Calculated properties

Ni5Cu (P-6m2) (+1.5% biaxial (0001) strain at constant perpendicular cell length) was studied in PBEsol, where its average distance from each atom to its closest neighbor equals 2.466 Å, its shortest center-to-vertex distance in the Cu coordination polyhedron equals 2.490 Å and its maximum distance from Cu to its first-shell neighbors equals 2.522 Å. ordered Ba0.5Sr0.5Ta0.5Nb0.5O3 (F-43m) was studied in r2SCAN, where its average volume per atom equals 13.5 A^3/atom.